compound  space group  functional  result
monoclinic As1 Cd3 I3  Pm, #6  r2SCAN+rVV10  formation energy per atom -0.50 eV/atom
Pu2Rh2In  P4/mbm  r2SCAN  mean Bader effective charge Q$_{B}$ of Pu 1.23 e; mean Bader effective charge Q$_{B}$ of Rh -1.14 e; mean Bader effective charge Q$_{B}$ of In -0.19 e